First-principles data

## YbZnIn in P6_3/mmc, hexagonal, (10-10) surface plane, top layer ZnIn, then 2 Yb
DFT (r2SCAN) results
Δz of surface Zn (positive away from the slab center): 0.03 angstrom
Δz of surface In (positive away from the slab center): 0.18 angstrom

## Rh2WO6 in P4_2/mnm, tetragonal, (001) surface plane, top layer Rh, then 2 O
DFT (r2SCAN) results
scalar surface stress ½ Tr f (positive if tensile): -0.1 N/m

## GaS (gallium(II) sulfide) in R-3m, rhombohedral
r²SCAN+rVV10 results
distance between the nearest gallium and sulfur atoms: 2.33 angstrom

## Cs3Cr2Br9 in P6_3/mmc, hexagonal, (10-11) surface plane, top layer Br, then Cs
r²SCAN+U+rVV10 results
surface energy: 0.24 J/m²

## wurtzite zinc oxide, gallium–lithium complex (Ga_Zn–Li_Zn)
PBE0 results
remark: Li_Zn probably holds its hole too weakly here
Eb (> 0 is attractive) for Ga_Zn^+ + Li_Zn^- → (Ga_Zn-Li_Zn)^0: 0.54 eV

## double perovskite Ba2TmNbO6, thulium antisite on the barium site (Tm_Ba)
hybrid DFT (HSE06) results
remark: further charges may be stable; 4f levels left out
(+/0) CTL above the VBM: 4.11 eV
(+/0) CTL below the CBM: 0.39 eV

## 4H-silicon carbide, boron–fluorine complex (B_C–F_i)
hybrid DFT (HSE06) results
remark: B_C–F_i(+4) may not be converged; shallow levels aren't counted
q_max (most positive stable charge): 4 e

## Zr5AlPb2 in I4/mcm, (110) surface, ending in Zr2Pb2 over 2 Zr and, on the other side, ending in 2 Zr over Pb
DFT (r2SCAN) results
mean surface excess energy per unit area: 1.43 J/m²
tensile surface stress averaged over both faces and all in-plane directions: 1.7 N/m

## ordered Hg0.5Cd0.5Se in Pmn2_1, orthorhombic, (010) surface plane, top layer half a layer of HgSe, then HgSe, from the bulk band edges
r²SCAN+rVV10 results
ionisation energy: 5.65 eV

## delta1-lithium zinc phosphate, (100) surface plane, top layer LiZnO2, then O, from the bulk band edges
hybrid DFT (HSE06) results
ionisation energy: 8.07 eV

## M-LiTa3O8, cerium-for-lithium substitution (Ce_Li)
r²SCAN with HSE06 band edges results
remark: further charges may be stable
spectral width of the emission at T = 300 K (h⁺ capture, initial q = +2): 0.66 eV

## khatyrkite (copper dialuminide), dilute-limit As incorporation
DFT (r2SCAN) results
remark: it replaces Al; with a chemical potential of 0.0 eV for the replaced atom
solution enthalpy referenced to the pure solute element: 0.49 eV

## Si3N4 (silicon nitride), interstitial palladium diffusion, β-phase, q=0
CCSD(T) embedded in RPA+ results
remark: this method missed its lab check
migration energy barrier in the [0 0 1] direction: 0.22 eV

## BaSn(PO4)2 in C2/m, (11-2) surface, ending in O over O and 2 O
DFT (r2SCAN) results
occupied surface-state level above the bulk VBM: 0.66 eV
bulk CBM minus lowest unoccupied surface-state energy: 0.46 eV
scalar surface stress ½ Tr f (positive if tensile): 1.3 N/m

## BiPO4 in P21/m, (010) surface, ending in O over BiPO2, from the bulk band edges
hybrid DFT (HSE06) results
electron affinity: 3.08 eV

## Ba2Cu3VS6 in C2/c, monoclinic
DFT (r2SCAN) results
distance to the convex hull: 23 meV per atom
E_coh: 4.44 eV/atom
crystal density: 4.46 g/cc